Simulation summary

[r2SCAN] YbPdAl [Pnma]: theoretical band gap = 0.00 eV
[r2SCAN] Sc₂HfNi₄Si₄ [Immm]: colour CIELAB (L*) = 76, colour CIELAB (a*) = -3, colour CIELAB (b*) = 5, colour CIELAB (C*) = 5
[r2SCAN] Ba₅Au [P4/mmm]: nearest neighbours (Ba–Au) = 3.49 Å, nearest neighbours (Ba–Ba) = 3.70 Å
[r2SCAN] LaAu2Sn3 [C2/m]: interband ε2 (0.5 eV) = 79, interband ε2 (0.75 eV) = 53, interband ε2 (1 eV) = 45, interband ε2 (1.25 eV) = 43, interband ε2 (1.5 eV) = 37, interband ε2 (2 eV) = 23
[r2SCAN] PaPt₂Zn [R3̄m]: electrons per atom (filled shells, Pa 6d) = 3.3, band centre from the Fermi level (filled shells, Pa 6d) = -3.41 eV, electrons per atom (filled shells, Pa 5f) = 1.7, band centre from the Fermi level (filled shells, Pa 5f) = -1.67 eV, electrons per atom (filled shells, Pt 5d) = 8.9, band centre from the Fermi level (filled shells, Pt 5d) = -3.89 eV
[r2SCAN] Sr₂Pt₄Ga₃Sb [P4̄m2]: mean Bader basin volume (Sr) = 18.0 Å³, mean Bader basin volume (Pt) = 25.9 Å³, mean Bader basin volume (Ga) = 15.0 Å³, mean Bader basin volume (Sb) = 21.8 Å³
[r²SCAN+rVV10] NaLiHfCl₆ [P3̄1c]: formation energy = -2.19 eV/atom
[r²SCAN+rVV10] K₂Hg₃Ge₂Te₈ [C2]: electrons per atom (filled shells, Ge 4p) = 2.5, electrons per atom (filled shells, Te 5s) = 1.8, band centre from the valence band top (filled shells, Te 5s) = -10.82 eV, electrons per atom (filled shells, Te 5p) = 4.6, band centre from the valence band top (filled shells, Te 5p) = -2.13 eV